Simulation summary

| Compound | Space group | Case | Functional | Remark | Result |
|---|---|---|---|---|---|
| Ti4Pt3Cu | Pmmm | - | optB88-vdW | - | DOS within ~0.2 eV of EF 1.105 states/eV per atom |
| Hf3ZrRh2 | P4/mmm | - | PET-MAD-S 1.6 (machine-learned potential) | - | mean atomic volume 19.1 Å^3/atom |
| ScMnNi4 | F-43m | - | MACE-MPA-0 (machine-learned potential) | - | lowest Γ-point phonon frequency excluding acoustic modes (imaginary reported as negative) 105.1 1/cm |
| SnGe3C2 | P3m1 | -0.8% isotropic strain within the (0001) plane | r2SCAN meta-GGA | without LO-TO splitting | top zone-centre optical mode 658 1/cm |
| In2Ga5N4As3 | Cm | - | DFT (PBEsol) | - | DOS within ~0.4 eV of EF 0.086 states/eV per atom |
| NiSn4 | I4/mmm | +2.4% isotropic strain within the (001) plane | HSE06 hybrid DFT | - | computed band-gap energy 0.00 eV |
| TiNi5Al4 | P4/mmm | - | r2SCAN meta-GGA | - | mean atomic volume 12.1 Å^3/atom |
| SrAl2C2 | P-3m1 | +2.4% biaxial strain in the (0001) plane | PET-OMat-S (machine-learned potential) | - | strain energy 12.84 meV/atom; average in-plane normal stress (+ tensile, − compressive) 5.592 GPa |
| VRh | Cmmm | +1.5% biaxial strain in the (100) plane | HISS | - | DOS within ~0.2 eV of EF 0.218 states/eV per atom; average electron speed at the Fermi level 3.180 10⁵ m/s; strain energy 9.744 meV/atom; average in-plane normal stress (+ tensile, − compressive) 7.722 GPa |
| 3R-MoSe2 | - | (0001) plane strained biaxially by +2.4%, remaining dimensions unchanged | DFT-LDA | - | strain energy 15.67 meV/atom; average in-plane normal stress (+ tensile, − compressive) 5.313 GPa |
| V4C2As3P | Pm | - | BEEF-vdW | - | E_form -0.37 eV atom⁻¹ |
| La4SnP | P4/mmm | - | DFT (PBEsol) | - | lowest Γ-point phonon frequency excluding acoustic modes (imaginary reported as negative) 63.60 1/cm; phonon-induced electrical resistivity parallel to the basal plane at 300 K 54.14 μΩ-cm; phonon-limited electrical resistivity ρc at 300 K 70.07 μΩ-cm; electron-phonon coupling constant λ 0.417; electronic mean free path ℓ at 300 K 4.044 nm |
| NaGaSe2S | Cm | - | r2SCAN meta-GGA | - | mean Ga-site bond distance (CN = 8) 3.022 Å |
| TaNiSi | F-43m | at p = 15 GPa | r2SCAN meta-GGA | doubtful | resistivity ρ at 300 K 74.0 μΩ-cm |
| HfSc2Ru3 | P4/mmm | - | optB88-vdW | doubtful: it includes the strain energy of another functional's geometry | E_form -0.73 eV atom⁻¹ |
| Be2Cd3STe4 | Imm2 | - | SCAN | - | computed band-gap energy 1.27 eV |